With MS-PBEl, we obtain for ScKF<sub>4</sub> (#123) (remark: doubtful) an average electron effective mass of 3.50 m0.
Calculations on LuCuOS (#166) with DFT-HSE06 yield an average electron effective mass of 0.32 m0.
Calculations on Be<sub>4</sub>SeO<sub>3</sub> (#215) with DFT-PBEsol yield an average electron effective mass of 0.42 m0.
With vdW-DF3-opt2, we obtain for SnGe<sub>2</sub>SiO<sub>8</sub> (#10) an average electron effective mass of 0.24 m0.
With WC, we obtain for Ag<sub>2</sub>SI<sub>4</sub> (#87) an average electron effective mass of 0.51 m0.
Calculations on Sr<sub>4</sub>CdSnP<sub>2</sub>As<sub>2</sub> (#6) with DFT-r2SCAN yield an average electron effective mass of 0.33 m0.
Calculations on Li<sub>2</sub>ThGeSeS<sub>3</sub> (#6) with DFT-r2SCAN yield an average electron effective mass of 0.75 m0.
With DFT-HSE06, we obtain for HgTl<sub>2</sub>SnI<sub>4</sub> (#12) (remark: doubtful) an average electron effective mass of 0.32 m0.
Calculations on half-Heusler TiRhSb (#216) with DFT-r2SCAN yield an average electron effective mass of 0.65 m0.
Calculations on HfSi3C4 (P-4m2) with TASK yield an average electron effective mass of 0.34 m0.
With DFT-PBEsol, we obtain for ScSb<sub>2</sub>Se<sub>4</sub>Br (#12) an average electron effective mass of 0.26 m0.
With HISS+SOC, we obtain for MgTlInZnF<sub>6</sub> (#216) an average electron effective mass of 0.45 m0.
Calculations on LiO2Cl (Cmcm) with DFT-r2SCAN yield an average electron effective mass of 1.82 m0.
With DFT-PBEsol, we obtain for MgAl<sub>2</sub>SeS<sub>2</sub>Te (#1) an average electron effective mass of 0.37 m0.
With DFT-PBEsol, we obtain for Ag<sub>2</sub>MgGeS<sub>2</sub>Se<sub>2</sub> (#42) an average electron effective mass of 0.09 m0.
With TASK, we obtain for BeZn<sub>3</sub>S<sub>4</sub> (#115) an average electron effective mass of 0.38 m0.